Simulation summary

* melt-quenched amorphous InGaZnO₄ (quench rate 3 K/ps), O atom (bonded to 3 Ga; 3.21 Å from the defect) at an O vacancy holding one H (charge +1; as H on metal; the missing O was bonded to 2 In and 1 Zn; nearest metals Zn at 2.1 Å, In at 2.1 Å, In at 2.1 Å, Ga at 3.0 Å and Zn at 3.5 Å): LAK on r2SCAN geometries (remark: such values missed their lab check; a learned potential made the glass) quadrupole coupling C_Q of ¹⁷O 5.80 MHz